Calculated properties

formula	space group	system	theory	remark	result	experiment
Fe4Co3Pd(110) surface	I41/amd	4.1 Å film	PBEsol	-	average nearest-neighbor distance 2.358 Å; vertical distance between the film's topmost and bottommost nuclei 2.127 Å; closest atom–atom distance 2.329 Å	-
In6PAs4Sb	P3m1	neutral In vacancy (site 2 of 6), 36-atom cell, from the pure elements	r2SCAN+D3(BJ)-ATM	-	formation energy E_f 4.34 eV	-
Cs2TiP2	Ibam	Nb substituting for Ti, 1 in 6	r2SCAN+rVV10	-	substitution energy E_sub 0.98 eV	-
Sc2Te3	C2/m	(010) surface, 18.2 Å film	HSEsol	-	ionisation energy 5.24 eV	-
Ag2FeGeSe4	Pm	Al atom occupying a Ge lattice site, 1 in 4	r2SCAN	doubtful	total spin magnetic moment of the cell 0.060 Bohr magnetons; largest single-site spin moment (m_max) 3.487 Bohr magnetons	-
Hf2STe3	P-3m1	-	r2SCAN+D3(BJ)	-	incompressibility 27 GPa	-
Sc4IrAl3	Pmmm	neutral Sc vacancy (next to 6 Al, 2 Ir and 6 Sc), 32-atom cell	HISS	-	density of states N(E) averaged over approximately EF ± 0.4 eV 0.297 states/eV per atom	-
Ti2Ru3Ni2Al3	P4mm	neutral Ni vacancy (next to 8 Al, 4 Ni and 2 Ru), 40-atom cell	HSE06	-	density of states N(E) averaged over approximately EF ± 0.4 eV 0.256 states/eV per atom	-
Ti3MoCu2	P4/mmm	-	r2SCAN	-	atomic volume 14.8 Å³/atom	-
YPdZn	P31m	Au atom occupying a Zn lattice site, 1 in 9	PBEsol	-	density of states N(E) averaged over approximately EF ± 0.4 eV 0.636 states/eV per atom	-
Sc4BiTeSe2	I-4m2	-	LDA	doubtful: it includes the strain energy of another functional's geometry	mixing energy relative to Sc4BiTe3 and Sc4BiSe3 in the I4/mmm structure 11.34 meV per atom	-
Th2S2SeH2	R-3m	-	LDA	-	CBM effective mass 0.71 mₑ	-
Ti2Rh	I4/mmm	-	PBEsol	-	density of states N(E) averaged over approximately EF ± 0.4 eV 0.632 states/eV per atom	-
MgPdGa(10-10) surface	P-62m	8.5 Å film	HSEsol	-	work function 4.30 eV	-
Sc6Sb3AsSe2	C2/m	-	r2SCAN	-	unit-cell parameter a 6.935 Å; unit cell dimension b 12.00 Å; lattice constant c 6.986 Å; mass per unit volume 5.253 g/cm3; average nearest-neighbor distance 2.784 Å; β (conventional cell) 109.3 °	-
CrVO4-type aluminum phosphate	-	neutral P vacancy, 48-atom cell	B3LYP	-	calculated largest gap near EF 3.745 eV; calculated electronic gap between occupied and empty levels 2.823 eV; total spin magnetic moment of the cell 5 Bohr magnetons; largest single-site spin moment (m_max) 1.274 Bohr magnetons	undoped AlPO4 (phase not stated): optical gap 8.1 eV
NbW3S3Se5	Pm	neutral Se vacancy (site 1 of 5), 24-atom cell, from the pure elements	HSE06	doubtful: it includes the strain energy of another functional's geometry	formation energy E_f 2.31 eV	-
MgYPt2(110) surface	P4/mmm	4.9 Å film	BLYP	doubtful: it includes the strain energy of another functional's geometry	γ_surf 0.82 J/m²	-
Zr4RuRh	P4/mmm	(101) surface, 12.5 Å film	OFR2	-	work function 3.03 eV	-
Hf4Ru5Sn	P4/mmm	(110) surface, 9.1 Å film	LDA	doubtful: it includes the strain energy of another functional's geometry	γ_surf 2.49 J/m²	-
K4OBr2	I4/mmm	-	r2SCAN+D4	-	calculated VBM–CBM gap 1.42 eV	-
Zn4S3Te	R3m	neutral Zn vacancy (site 4 of 4), 32-atom cell	r2SCAN	doubtful	total spin magnetic moment of the cell 0.222 Bohr magnetons; largest single-site spin moment (m_max) 0.085 Bohr magnetons	-
Zr3Fe2Ir	P4/mmm	(110) surface, 6.8 Å film	HSE06	doubtful	work function 4.02 eV	-
ZrNb3V8	P3m1	neutral Nb antisite on the vanadium site (site 1 of 4), 36-atom cell, from the pure elements	HSE06	doubtful: it includes the strain energy of another functional's geometry	formation energy E_f 0.27 eV	-